Calculated properties

We ran SevenNet-0 (machine-learned potential) on GeSi₅ (Pmma) (pressurized to 1.5 GPa) and found that its lowest optical phonon at the zone centre (negative if imaginary) is 84.44 cm⁻¹.
We ran GGA-PBEsol on Li4Fe4As3Bi (P4mm) (spins alternating (100) planes) and found that its net magnetic moment is 0.0 μB per atom.
When TaMo₂ReS₈ (P2/m) is calculated with r2SCAN+D3(BJ), the lattice constant a is 5.596 Å, the lattice constant b is 3.235 Å, the lattice constant c is 12.13 Å, the density is 6.237 g/cm³, the mean distance to the nearest neighbour is 2.417 Å and the β of the conventional cell is 98.68 °.
We ran GGA-PBE on Mn₅Si₃ (P6₃/mcm) and found that its density of states within about 0.4 eV of the Fermi level is 1.150 states/eV per atom.
We ran GGA-PBE on Ca₂ZrSnO₆ (P4/mmm) (pressurized to 10 GPa) and found that its volume is 13 Å³ per atom.
We ran AM05 on ZrSiO₄ (P2) (remark: doubtful: it includes the strain energy of another functional's geometry) and found that its formation energy is -2.9 eV per atom. Experimentally, ZrSiO4 (zircon, I41/amd) has a formation enthalpy of -486 kcal/mol, or -3.51 eV/atom (298 K).
When TiGe₃O₈ (Immm) (same cell size and shape as TiSi₃O₈) is calculated with GGA-PBE, the mean distance to the nearest neighbour is 1.833 Å and the mean distance from the Ge site to its 6 nearest neighbours is 1.838 Å.
We ran PBE+D3(BJ) on ZnSiN₂ (P6̄m2) and found that its density is 4.367 g/cm³, its mean distance to the nearest neighbour is 1.813 Å, its lattice constant a is 3.140 Å, its lattice constant c is 5.411 Å and its mean distance from the Si site to its 3 nearest neighbours is 1.813 Å.